DFT results

| formula | system | functional | remark | result |
|---|---|---|---|---|
| wurtzite Al₀.₆₇Sc₀.₃₃N(0001) film sandwiched between Ti-terminated TiN(111) electrodes under short-circuit conditions | 8 cation planes thick, ordered alloy with zigzag chains of the rarer cation, rock-salt TiN strained to fit the film, abrupt single-domain model, polarized from bottom to top, with one N vacancy in the layer of cation plane 6 from the bottom, one per 55 Å², neutral cell | r²SCAN+rVV10 | not checked against measurements; the electrode is strained by up to 5.6% | ΔE_vac (ref. N₂, 0 K, uncorrected) 4.70 eV; defect-induced change in total Bader electron population of the bottom electrode's host atoms 0.16; defect-to-top-electrode electron transfer (Bader, electrode atoms only) -0.01 |
| wurtzite AlN(0001) film sandwiched between O-terminated RuO₂(101) electrodes under short-circuit conditions | 8 cation planes thick, rutile RuO2 strained to fit the film, single domain, polarized from bottom to top, with one N vacancy in the outermost layer at the top interface, one per 50 Å², neutral cell | PBEsol with a finer k-mesh on r²SCAN+rVV10 geometries | not checked against measurements; an electrode reconstructed | ΔE_vac (ref. N₂, 0 K, uncorrected) 3.83 eV |
| polar o-phase (Pca21) Hf₀.₅Zr₀.₅O₂ (111) layer between two grounded Ir (111) contacts | 6 cation planes thick, ordered alloy, fcc Ir strained to fit the film, abrupt single-domain model, polarization counted from cubic fluorite, polarized from bottom to top, with one O vacancy just under cation plane 3 from the bottom (by its place in the cubic fluorite), on a site that is fourfold in the bulk, one per 45 Å², neutral cell | PBEsol with a finer k-mesh on r²SCAN+rVV10 geometries | not checked against measurements; includes a local reversal of the film's polarization; includes a change in the film far from the defect | ΔE_vac (ref. O₂, 0 K, uncorrected) 5.54 eV |
| short-circuited Al(111)/wurtzite AlN(0001)/Al(111) capacitor | 8 cation planes thick, fcc Al strained to fit the film, abrupt single-domain model, polarized from bottom to top, with one N vacancy in the outermost layer at the top interface, one per 58 Å², neutral cell | r²SCAN+rVV10 | not checked against measurements; an electrode reconstructed | ΔE_vac (ref. N₂, 0 K, uncorrected) 4.53 eV; defect-induced change in total Bader electron population of the bottom electrode's host atoms 0.03; defect-to-top-electrode electron transfer (Bader, electrode atoms only) -0.47 |
| a shorted capacitor of wurtzite Al0.67Sc0.33N (0001) between Pt(111) electrodes | 8 cation planes thick, ordered alloy with zigzag chains of the rarer cation, fcc Pt strained to fit the film, abrupt single-domain model, polarized from bottom to top, with one N vacancy in the outermost layer at the bottom interface, one per 55 Å², neutral cell | PBEsol on r²SCAN+rVV10 geometries | not checked against measurements | ΔE_vac (ref. N₂, 0 K, uncorrected) 1.06 eV |